Computed values

At the r2SCAN level, a Zn atom (with a share of the trapped electrons; neighbours O at 1.94, 1.96 and 2.09 Å; nearest metal In at 2.66 Å; 1.96 Å from the defect) at an O vacancy (charge 0; the missing O was bonded to 1 In, 2 Ga and 1 Zn; nearest metals In at 1.6 Å, Zn at 2.0 Å, Ga at 2.3 Å, Ga at 2.5 Å and Ga at 2.8 Å) in amorphous form of InGaZnO4 (remark: not checked against measurements; a learned potential made the glass; with the core hole its sign may differ) shows an initial-state ΔBE(Zn 1s) vs. the Zn mean in the defect-free film of 0.56 eV and an initial-state ΔBE(Zn 1s) vs. the same atom without the defect of 0.59 eV.